DFT results

Calculations on the reaction [C7H5O2]* + MoO2Cl2 → Cl* + [C7H5O2]MoO2Cl at a full inhibitor layer of benzoic acid (bound by PhCOOH + NH2* → C7H5O2* + NH3; 4.3 per nm²) on amorphous Si₃N₄ surface with 4.3 NH₂ nm⁻² and 4.3 NH nm⁻² (cell footprint 1.16 nm²) with optB88-vdW//r²SCAN+rVV10 (remark: not checked against measurements; its edge-sharing tetrahedra may be unusually reactive; one patch of a glass that a learned potential made; the slab has a lower form) yield a reaction energy (from the separated reactants to the adsorbed products) of 0.30 eV and a reaction energy (from the separated reactants to the separated products) of 0.74 eV.

With PBEsol ΔSCF on r²SCAN+rVV10 geometries, we obtain for a Si atom (in C3H9Si; bonded to 3 C, and to O of the surface) of the adsorbed product of the step SiMe3(NMe2) → SiMe3* + NMe2* on bare (111) surface of cubic bixbyite In₂O₃ (adsorbate coverage of 0.56 per nm²) (remark: not checked against measurements; the product may have lower forms) a core-level Si 2p3/2 binding-energy shift (relative to Si bonded to N and 3 C in gaseous SiMe3(NMe2)) of -0.01 eV.

Calculations on an amorphous multicomponent oxide with In, Ga and Zn cations in a mole ratio of 1:2:1 (quenched structure 1, no defects) with LAK ΔSCF on r²SCAN geometries (remark: such values missed their lab check; a learned potential made the glass) yield a change in the mean binding-energy difference O 1s less In 3d (relative to crystalline In2O3) of 0.21 eV, a change in the mean binding-energy difference O 1s less Ga 2p (relative to crystalline β-Ga2O3) of -0.16 eV and a change in the mean binding-energy difference O 1s less Zn 2p (relative to crystalline ZnO) of -0.20 eV.

Calculations on the aqueous cleavage of the Si-Sb bond of SiH2(OH)-SbH2 (a cluster model of antimony-doped silicon) by HF (3 extra explicit H2O, [etchant] = 1 M, associative pathway) with DLPNO-CCSD(T)/CBS//B3LYP-D4 plus ωB97M-V/SMD solvation (remark: this method missed its lab check) yield a Gibbs energy of the reactant complex relative to the separated reactants (25 °C) of 24.7 kJ/mol, a Gibbs energy of the first transition state relative to the separated reactants (Si-F forms and 2 H transfers, 25 °C) of 70.6 kJ/mol, a Gibbs energy of the first intermediate relative to the separated reactants (adduct, 25 °C) of 53.9 kJ/mol, a Gibbs energy of the second intermediate relative to the separated reactants (with the bond broken and a new group on the center, 25 °C) of 32.8 kJ/mol and a Gibbs energy of the product complex relative to the separated reactants (25 °C) of -69.5 kJ/mol.

With transition-state theory on optB88-vdW//r²SCAN+rVV10, we obtain for diethyl sulfide adsorbed on pristine TiN(100) (cell footprint 1.16 nm²) (remark: not checked against measurements) a Arrhenius activation energy of molecular desorption (250 °C) of 0.96 eV, a log10 of the rate constant of molecular desorption in s⁻¹ (150 °C) of 5.3, a log10 of the rate constant of molecular desorption in s⁻¹ (250 °C) of 7.5, a log10 of the rate constant of molecular desorption in s⁻¹ (350 °C) of 9.0 and a log10 of the rate constant of molecular desorption in s⁻¹ (450 °C) of 10.0.

Calculations on a Cl atom (in Cl3H3MoN2; bonded to Mo; one of 2 alike) of the adsorbed product of the step O-MoCl4* + N2H4 → O-MoCl3(NHNH2)* + HCl (earlier: MoCl5 binds at O-H and loses Cl as HCl) on α-cristobalite SiO₂ (101) with silanol number α_OH = 4.9 nm⁻² (single silanols) (adsorbate coverage of 0.61 per nm²) with PBEsol ΔSCF on r²SCAN+rVV10 geometries (remark: not checked against measurements; the product may have lower forms) yield a core-level Cl 2p3/2 binding-energy shift (relative to Cl bonded to H in gaseous HCl) of -2.42 eV.

Calculations on gaseous CoEt(CO)2 (name: dicarbonyl(ethyl)cobalt) with ωB97M-V//ωB97X-D3(BJ) (remark: not checked against measurements) yield an adiabatic ionization energy of 6.61 eV.

With RPBE-D3//r²SCAN+rVV10, we obtain for adsorption structure of NF₃ on bare, non-hydroxylated m-HfO₂(1̄11) (coverage 0.76 per nm², reacted: split into NO (with O from the surface, unbound) and 3 × F (on Hf), 3 F-N bonds opened) (remark: not checked against measurements; other products may be lower) a reactive adsorption energy from the gas (negative if exothermic) of -5.64 eV.

With rev-vdW-DF2, we obtain for the reaction Cu(acac)2* → Cu(acac)* + acac* on Al-terminated θ-CuAl2(001) precovered with 2.7 C2H5 per nm² (1.83 nm² cell, acac: acetylacetonate) (remark: this method missed its lab check on clean surfaces' barriers; the saddle has no imaginary mode on a rigid slab; the surface itself rearranges; the clean surface's value is doubtful; it binds differently on the clean surface) an energy of the transition state less that on the clean surface, both relative to the gas of 0.07 eV.

Calculations on lone Cr atom on a substrate-free pristine 1H-WS₂ single layer (at the saddle point for penetration through the sheet) with r²SCAN+rVV10 yield a deformation energy of the sheet of 5.26 eV.

Calculations on [TaO(OH)₃(H₂O)₂](aq) + HCO₃⁻(aq) + H⁺(aq) ⇌ [Ta(HCO₃)(OH)₄(H₂O)](aq) + H₂O (ligand, in any protonation state: carbonate) with r²SCAN-D4/SMD//B3LYP-D4 with no outer waters and a literature proton hydration energy (remark: not checked against measurements, and ωB97M-V/SMD's mean absolute error on binding constants is 8.1 log units) yield a log10 of the equilibrium constant at 25 °C of 8.8.

Calculations on an O atom (bonded to 1 In and 2 Zn; 2.80 Å from the defect) at interstitial H (charge -1; as H on metal; nearest metals Zn at 1.8 Å, Zn at 1.9 Å, In at 2.1 Å, Zn at 2.9 Å and Zn at 3.0 Å) in amorphous indium-zinc oxide (1:3 In:Zn) with r2SCAN (remark: such values missed their lab check; a learned potential made the glass; usually not the lowest form at this charge) yield a quadrupole coupling C_Q of ¹⁷O of 4.06 MHz and a field-gradient asymmetry η of 0.67.

With r2SCAN, we obtain for an O atom (bonded to 3 Ga; 2.98 Å from the defect) at an O vacancy (charge 0; the missing O was bonded to 4 Ga; nearest metals Ga at 1.5 Å, Ga at 1.8 Å, Ga at 2.3 Å, Ga at 2.3 Å and Ga at 3.4 Å) in amorphous Ga₂O₃ (a-Ga₂O₃) (remark: not checked against measurements; a learned potential made the glass; with the core hole its sign may differ) an initial-state O 1s binding-energy shift (relative to its element's mean in the defect-free film) of -0.16 eV and an initial-state O 1s binding-energy shift (relative to the same atom without the defect) of -0.58 eV.

With vdW-DF2, we obtain for BuSH adsorbed on bare NiAl(110) (coverage 1.08 × 10¹⁴ cm⁻², molecular state) a shortest bond from adsorbate S to surface Ni of 2.54 Å.

Calculations on a parallel-plate capacitor of wurtzite-type GaN(0001) with both Ta(110) plates grounded (8 cation planes thick, bcc Ta strained to fit the film, single domain) with LDA on r²SCAN+rVV10 geometries (remark: not checked against measurements; an interface reacted; carriers spilled into the film in r2SCAN+rVV10, so barriers and fields reflect a pinned band edge, not the interface) yield an out-of-plane electric field in the film (negative if it opposes the polarization) of 7.1 MV/cm.

With DD-r²SCAN, we obtain for osmium replacing gallium in InGaZnO₄ (space group P2/m) (ordered cation arrangement, net magnetization 2 μB (q = +3), 1 μB (q = +2)) (remark: the carrier changes its orbital on the way; such barriers missed their lab check, and real ones can be far lower) a Marcus capture barrier (electron capture at charge +3) of 0.58 eV, a classical capture barrier from the configuration-coordinate curves (hole capture at charge +2) of 0.10 eV and a Marcus capture barrier (hole capture at charge +2) of 0.09 eV.

With harmonic transition-state theory on r²SCAN+rVV10//rev-vdW-DF2, we obtain for Mo(c-CCHCHCHCHCH)* → Mo* + c-CCHCHCHCHCH* on Mo(111) (remark: the same calculation in rev-vdW-DF2 missed its lab check on barriers; no saddle was found on the path) a log10 of the forward rate constant in s⁻¹ (200 °C) of 2.4, a log10 of the forward rate constant in s⁻¹ (300 °C) of 4.5, a log10 of the forward rate constant in s⁻¹ (400 °C) of 6.1 and a log10 of the backward rate constant in s⁻¹ (300 °C, per site at unit coverages) of 9.7.

Calculations on W(110) with adsorbed H₂ and no other surface species or termination layer (coverage 0.88 × 10¹⁴ cm⁻², molecular state) with r²SCAN+rVV10 (remark: this method missed its lab check; partly dissociated, with a bond stretched by over 18%; at best metastable, as a reacted form is lower in r2SCAN+rVV10) yield an adsorption energy (negative if bound) of -0.57 eV.

With DD-RSH-CAM, we obtain for a substitutional nickel impurity in α-Ge (remark: a further charge may be stable; this method missed its lab check) a highest stable charge of 0.00 e.

With PW6B95-D3(BJ)//ωB97X-D3(BJ), we obtain for the gas-phase ligand exchange MoOF4 + SiH(CH3)3 → MoH(O)F3 + SiF(CH3)3 (remark: not checked against measurements; part of the path wasn't followed, so the barrier may be higher) an activation enthalpy at 298 K (from separated reactants, singlet path) of 50.6 kJ/mol.

With transition-state theory on rev-vdW-DF2//r²SCAN+rVV10, we obtain for the reaction O-H* + Ru(tmm)(CO)3 → O-Ru(CO)3(tmm·H)* (Ru(tmm)(CO)3 = tricarbonyl(trimethylenemethane)ruthenium) at a full inhibitor layer of bis(dimethylamino)dimethylsilane (bound by SiMe2(NMe2)2 + H* → SiC4H12N* + C2H7N; 1.8 per nm²), less one molecule per cell, on amorphous Al₂O₃ with 7.2 OH/nm² (A = 1.11 nm², P = 10 Pa) (remark: not checked against measurements; no saddle was found; one patch of a glass that a learned potential made; the product can fall back, so it assumes a further step that takes 1 s; the products lie above the transition state; the slab has a lower form; with estimated vibrations) a log10 of the net rate per site in s⁻¹, ignoring competing reactions (150 °C) of -16.4, a log10 of the net rate per site in s⁻¹, ignoring competing reactions (250 °C) of -16.0 and a log10 of the net rate per site in s⁻¹, ignoring competing reactions (350 °C) of -15.7.

With r2SCAN, we obtain for the oxygen interstitial in zinc-blende GaAs (charge -2, atom: As with 4 Ga at 2.42 to 2.45 Å and 1 O at 2.97 Å, 3.0 Å from the defect) a Bader charge of As (ground state) of -0.67 e and a change in the Bader charge of As (from the perfect crystal) of 0.00 e.

With B2GP-PLYP-D3(BJ)//ωB97X-D3(BJ), we obtain for gaseous MoO⁻ (quartet, anion of: molybdenum monoxide) (remark: the doublet is spin-contaminated, so the true gap may differ much; a ground state's spin is unsure) an electronic energy of the doublet relative to the quartet of 0.23 eV.

With CCSD(T)//ωB97X-D3(BJ), we obtain for gaseous SiH2F2 (name: difluorosilane) a vertical ionization energy of 13.09 eV and an adiabatic ionization energy of 12.12 eV.

With r²SCAN-D4//ωB97X-D3(BJ), we obtain for Br atom loss from gaseous RuCl₂Br₂ to form RuCl₂Br (remark: not checked against measurements) a bond dissociation energy at 0 K of 2.15 eV.

Calculations on a full inhibitor layer of aniline (bound by aniline + OH* → C6H6N* + H2O) on hydroxyl-covered wurtzite ZnO(0001) (bridging OH coverage 5.6 nm⁻²) (grafting density 4.9 molecules/nm², 1.44 nm² simulation cell) with r²SCAN+rVV10 (remark: the full layer is unfavourable at 200 °C and 100 Pa) yield a highest occupied level of the slab (relative to vacuum) of -4.46 eV and a lowest unoccupied level of the slab (relative to vacuum) of -3.99 eV.

Calculations on wurtzite GaN doped with 33.3% Gd on the cation sites ((0001) film, biaxial strain ε = -1%, one quasi-random cation arrangement in a Ga₃₂Gd₁₆N₄₈ cell) with r2SCAN (remark: not checked against measurements) yield a static permittivity perpendicular to c (at fixed strain) of 11.91 and a static permittivity along c (at fixed strain) of 14.43.

Calculations on wurtzite AlN doped with 8.33% In on the cation sites ((0001) film, +3% biaxial strain, Al₄₄In₄N₄₈ SQS cell, homogeneous polarization switching via the h-BN-like structure) with r2SCAN (remark: the same calculation in r2SCAN+rVV10 missed its lab check; real films switch at far lower fields) yield an intrinsic coercive field from the path's steepest slope (forward) of 27.3 MV/cm and an intrinsic coercive field from the path's steepest slope (backward) of 27.2 MV/cm.

Calculations on gaseous SiFCl (name: chlorofluorosilylene) with ωB97M-V//ωB97X-D3(BJ) yield a ground-state spin multiplicity of 1.

Calculations on the model's 78 C atoms bonded to four Si in the 3C-SiC in a stack of SiO2 on 3C-SiC(001) with PBEsol on HSE06 geometries (remark: atoms' shifts narrowly missed their lab check; one small model of the interface) yield a mean initial-state C 1s binding-energy shift (relative to the mean line inside the 3C-SiC) of -0.03 eV, a lowest initial-state C 1s binding-energy shift (relative to the mean line inside the 3C-SiC) of -0.50 eV and a highest initial-state C 1s binding-energy shift (relative to the mean line inside the 3C-SiC) of 0.49 eV.

With PBE0-D3(BJ)//ωB97X-D3(BJ), we obtain for the dissociative attachment process e + GeCl(OH) → Cl + Ge(OH)⁻ in the gas phase (remark: not checked against measurements) a thermochemical threshold energy at 0 K of 3.62 eV.

With ωB97X-D3(BJ), we obtain for the transition state for the gas-phase ligand-exchange reaction WOCl₄ + AlH(CH₃)₂ → WH(O)Cl₃ + Al(CH₃)₂Cl (reaction step 2 of 2 on the singlet potential energy surface) a magnitude of the imaginary frequency of 86 cm-1 and a total Hirshfeld charge on the first reactant's atoms of 0.03 e.